First-principles data

At the DD-PBE0 level, an interstitial O2 molecule in amorphous In-Zn oxide (In:Zn = 1:1) (at a site beside a void where it rests at charge 0 as a triplet O2 molecule, with O bonded to no metal, and O bonded to no metal) (remark: a learned potential made the glass; not checked against measurements, and a related check on crystals missed; one site in one model) shows an effective correlation energy U of -0.23 eV.